Calculated properties

the transition state for diffusion of H into the Si-terminated NiSi2(111) surface, the most weakly bound atom of an adsorbed layer of 9.8 H atoms/nm² (5 per cell), with the others left on the surface, between its most stable site on the surface and that up to 2.58 Å deep / rev-vdW-DF2 / frozen-host vibration frequency of the hydrogen atom for the softer of its two modes transverse to the path: 646 cm^-1 / larger of the two hydrogen normal-mode frequencies transverse to the reaction path with the host immobilized: 1785 cm^-1
atomic H on the Mo(110) surface, 1.8 H atoms/nm², most stable site / rev-vdW-DF2 / vibrational wavenumber of H in the frozen host (lowest of its three modes): 813 cm^-1 / middle of three vibrational eigenfrequencies with only the H atom free to move: 816 cm^-1 / highest of the three vibrational frequencies of H (host atoms fixed): 1115 cm^-1
atomic H on the Pt(111) surface, the most weakly bound atom of an adsorbed layer of 14.8 H atoms/nm² (7 per cell), with the others left on the surface, most stable site / rev-vdW-DF2 / vibrational wavenumber of H in the frozen host (lowest of its three modes): 622 cm^-1 / middle of three vibrational eigenfrequencies with only the H atom free to move: 627 cm^-1 / highest of the three vibrational frequencies of H (host atoms fixed): 1129 cm^-1
H/Ir(111) penetration TS, the most weakly bound atom of an adsorbed layer of 10.3 H atoms/nm² (6 per cell), with the others left on the surface, between its most stable site up to 2.15 Å deep and that 2.15 to 4.3 Å deep / rev-vdW-DF2 / frozen-host vibration frequency of the hydrogen atom for the softer of its two modes transverse to the path: 1705 cm^-1 / larger of the two hydrogen normal-mode frequencies transverse to the reaction path with the host immobilized: 1721 cm^-1
interstitial hydrogen just below the silicon-terminated (111) surface of CoSi₂, most favorable subsurface site in the 2.58–5.16 Å depth range for the most weakly adsorbed atom at a coverage of 10.1 H atoms per nm² (5 per supercell), the rest left on the surface / rev-vdW-DF2 / vibrational wavenumber of H in the frozen host (lowest of its three modes): 575 cm^-1 / middle of three vibrational eigenfrequencies with only the H atom free to move: 631 cm^-1 / highest of the three vibrational frequencies of H (host atoms fixed): 2008 cm^-1
H penetration TS at RuAl(100) (Al-terminated), 7 H adatoms per cell (9.8 per nm²), the least tightly bound one between its lowest-energy adsorbed and absorbed (up to 2.15 Å deep) states, the rest staying on the surface / rev-vdW-DF2 / frozen-host vibration frequency of the hydrogen atom for the softer of its two modes transverse to the path: 1366 cm^-1 / larger of the two hydrogen normal-mode frequencies transverse to the reaction path with the host immobilized: 1969 cm^-1
Al/Sc-terminated Al₃Sc(111) with H in a subsurface interstitial position, most favorable subsurface site in the 2.15–4.3 Å depth range for the most weakly adsorbed atom at a coverage of 10.3 H atoms per nm² (9 per supercell), the rest left on the surface / rev-vdW-DF2 / vibrational wavenumber of H in the frozen host (lowest of its three modes): 718 cm^-1 / middle of three vibrational eigenfrequencies with only the H atom free to move: 1051 cm^-1 / highest of the three vibrational frequencies of H (host atoms fixed): 1075 cm^-1
Ni/Si-terminated NiSi(010) with H in a subsurface interstitial position, axes b < a < c, 1.7 H atoms/nm², most stable site 2.15 to 4.3 Å deep / rev-vdW-DF2 / vibrational wavenumber of H in the frozen host (lowest of its three modes): 590 cm^-1 / middle of three vibrational eigenfrequencies with only the H atom free to move: 767 cm^-1 / highest of the three vibrational frequencies of H (host atoms fixed): 1087 cm^-1